[LDA] rutile MgF2 (No. 136), started as Pnnm: energy relative to the rutile phase = 0.000 meV atom⁻¹
[PBEsol] alpha-PbO2-type SnO2 (Pbcn) (remark: doubtful: it includes the strain energy of another functional's geometry): energy relative to the rutile phase = 14.34 meV atom⁻¹
[MACE-MPA-0 (machine-learned potential)] rutile-type CrO2, started as Pnnm: energy relative to the rutile phase = 0.000 meV atom⁻¹
[vdW-DF] gamma-MgH2 (No. 60), started as Pca21: energy relative to the rutile phase = 4.07 meV atom⁻¹
[LDA (VWN)] GeO2 (No. 141) (remark: doubtful: it includes the strain energy of another functional's geometry): energy relative to the rutile phase = 87.80 meV atom⁻¹
[SCAN] HfO2 (No. 154) (remark: doubtful: it includes the strain energy of another functional's geometry): energy relative to the rutile phase = 358.0 meV atom⁻¹
[SCAN] TiO2 (No. 152) (remark: doubtful: it includes the strain energy of another functional's geometry): energy relative to the rutile phase = 160.7 meV atom⁻¹